Calculated properties

r2SCAN run on Ta4AuC2P (space group P-6m2) finished: lattice constant a = 3.238 Å, lattice constant c = 12.48 Å
HSE06 run on ZnHf2Si, film with its surfaces parallel to the (010) planes, ~9 Å thick, indexed on the ordered crystal's axes finished: work function = 4.01 eV
HSE06 run on lithium aluminum oxide (space group I41/amd), V_O^0, 40-site supercell, all Δμ = 0 relative to the elemental phases (remark: doubtful: it includes the strain energy of another functional's geometry) finished: formation energy = 7.14 eV
LC-ωPBE run on CuMoO4-III (space group P-1), Pd substituting for Cu, 1 in 4 (remark: not the ground state; doubtful: the moment doesn't fit the electron count, so bands are partly filled on this k-mesh) finished: calculated widest gap near the Fermi level = 1.500 eV, calculated gap between filled and empty levels = 0.000 eV, net spin moment of the cell = 2 μB, largest spin moment on one atom = 0.751 μB
HSE06+D3(BJ) run on vanadium(III) chloride (space group P-31m), v_Cl^0, calculated in a cell of 24 atoms finished: calculated gap between filled and empty levels = 0.424 eV, net spin moment of the cell = 13 μB, largest spin moment on one atom = 2.129 μB
HSEsol run on GdSI (space group Pmmn) (remark: doubtful) finished: electron effective mass = 0.69 electron masses
PBEsol run on Hf4VN4 (space group I4/m), (100) surface, 6.9 Å film finished: mean distance to the nearest neighbour = 2.088 Å, distance between the film's outermost nuclei = 6.330 Å, shortest distance between two atoms = 1.923 Å
PBEsol run on AlCo8NbTi2 (space group Fmmm) (remark: doubtful: the average over energy may be far from the value at the Fermi level itself, and can even change the other way) finished: density of states within about 0.4 eV of the Fermi level = 1.051 states/eV per atom
r2SCAN run on Nb3TiC2P2 (space group P3m1), Bi_P (next to 3 Nb and 3 Ti), on 1 of 8 sublattice sites finished: density of states within about 0.4 eV of the Fermi level = 0.290 states/eV per atom
r2SCAN run on cubic calcium metasilicate perovskite (space group Pm-3m), W_Si, on 1 of 8 sublattice sites finished: lattice constant a = 3.630 Å, mean distance from the doped site to its 6 nearest neighbours = 1.956 Å, change in volume per atom = 5.074 %
r2SCAN+D3(BJ) run on Sr4Zr4O11 (space group P1), neutral Sr vacancy (site 1 of 4), 38-atom cell finished: net spin moment of the cell = 2 μB, largest spin moment on one atom = 0.052 μB
PET-OMAD-S+D3(BJ) (machine-learned potential) run on Cd2AgCu3Si2S4Te4 (space group C2) finished: volume = 22.6 Å³ per atom
PBEsol run on Zn4RuLa2 (space group P4/nmm), (100) surface, film thickness 7.1 Å finished: density of states within about 0.2 eV of the Fermi level = 0.558 states/eV per atom
HSE06 run on Ba5Sb4 (space group P21/c), K_Ba (site 1 of 3), on 1 of 20 sublattice sites finished: calculated widest gap near the Fermi level = 0.663 eV, calculated gap between filled and empty levels = 0.000 eV
r2SCAN+SOC run on ScY2Te2 (space group P4/mbm) (remark: doubtful: it includes the strain energy of another functional's geometry) finished: formation energy = -1.13 eV per atom
r2SCAN+SOC run on Al2GaCu9 (space group P4/mmm), Si_Al, on 1 of 8 sublattice sites (remark: doubtful: it includes the strain energy of another functional's geometry) finished: substitution energy = 0.62 eV
HSE06 run on Ag2Zn2Sn (space group P4/mbm) finished: density of states within about 0.4 eV of the Fermi level = 0.263 states/eV per atom
HISS+SOC run on tantalum mononitride (space group I41md), (110) surface, film thickness 9.2 Å finished: calculated band gap = 0.83 eV; vs expt.: bulk TaN (ε, hexagonal, P-62m): band gap 0 eV (a metal, no gap)
HSEsol run on ZnK3F6 (space group I4/m), Sr_K (8-fold site), on 1 of 9 sublattice sites finished: density of states within about 0.4 eV of the Fermi level = 0.362 states/eV per atom
r2SCAN run on monoclinic HfO2 (space group P21/c), (100) surface, 15.1 Å film finished: surface energy = 1.92 J/m²
HSE06 run on InAu5Mn (space group P4/mmm), V_In^0, calculated in a cell of 28 atoms (remark: doubtful) finished: spin polarisation near the Fermi level = -3.07 %
r2SCAN run on Zn2MgTe3 (space group I-4m2), V_Te^0 (next to 4 Zn), calculated in a cell of 30 atoms finished: mean outward shift of the defect site's first shell of neighbours = -0.036 Å, largest shift of a host atom = 1.199 Å
r2SCAN run on Sc4GeTe3 (space group Cmmm), Br_Te (site 2 of 2), on 1 of 12 sublattice sites finished: lattice constant a = 8.264 Å, lattice constant b = 11.60 Å, lattice constant c = 4.062 Å, mean distance from the doped site to its 6 nearest neighbours = 2.950 Å, change in volume per atom = -0.618 %
r2SCAN run on AlRu2Lu3 (space group P4/mmm) finished: density of states within about 0.4 eV of the Fermi level = 0.488 states/eV per atom
HSE06+D3(BJ) run on Hf2ZrNbS8 (space group Pm), sheet, 1 layer finished: work function = 5.48 eV
r2SCAN-L run on NbSc2B6 (space group P6/mmm) finished: density of states within about 0.4 eV of the Fermi level = 0.181 states/eV per atom
PET-OMAD-S (machine-learned potential) run on MoZrSe4 (space group Cm), 2D sheet, 1-layer (remark: doubtful: it includes the strain energy of another functional's geometry) finished: formation energy = -0.91 eV per atom
HSE06 run on Sc4Ir2Si (space group R-3m), (0001) surface, 14.6 Å film finished: density of states within about 0.2 eV of the Fermi level = 0.454 states/eV per atom
PET-OMat-S (machine-learned potential) run on BiSnSe3 (space group P21/m), (010) surface, film thickness 6.0 Å finished: surface energy = 0.31 J/m²
HSE06 run on MnRhCoZn (space group F-43m), (110) surface, 4.1 Å film finished: work function = 4.19 eV
PET-MAD-S 1.6 (machine-learned potential) run on Pt5W (space group R32) finished: shear modulus (Hill average) = 78.84 GPa, Young's modulus (Hill average) = 215.3 GPa, elastic constant C11 = 385.9 GPa, elastic constant C12 = 213.1 GPa, elastic constant C13 = 196.1 GPa, elastic constant C33 = 414.3 GPa
PBE0 run on SrGa4O7 (space group C2/c), As substituting for O (site 4 of 4), 1 in 14 finished: calculated widest gap near the Fermi level = 2.203 eV, calculated gap between filled and empty levels = 2.203 eV, net spin moment of the cell = 1 μB, largest spin moment on one atom = 0.362 μB